Computed values

hybrid DFT (HSE06) run on TaNb3O8F4 [Pmm2] finished: mean Nb–neighbor distance (6 nearest neighbors) = 1.967 Å
r2SCAN+D3(BJ) run on Li2HCl [R-3m], (11-20) surface, 15.0 Å film finished: valence band maximum below the vacuum level = 5.74 eV
optB86b-vdW run on Al5P2As2Sb [Cm, #8], tellurium-for-phosphorus substitution (TeP) (site 1 of 2), 1 in 10 finished: theoretical largest gap near EF = 0.914 eV, theoretical energy gap between occupied and unoccupied states = 0.000 eV
LDA+U run on MgLa2GeO6 [R-3], Fe substituting for Mg, 1 in 4 finished: net spin magnetisation per cell = 3.999 μ_B, max. atomic spin moment ms = 3.745 μ_B